First-principles data

Crystal	Space group	System	Method	Maximum power factor divided by relaxation time at 300 K [×10¹⁰ W/(m K² s)]	Maximum power factor divided by relaxation time at 600 K [×10¹⁰ W/(m K² s)]	Maximum power factor divided by relaxation time at 900 K [×10¹⁰ W/(m K² s)]
AlAg2BS4	#82	holes	HSE06 + SOC	19	46	58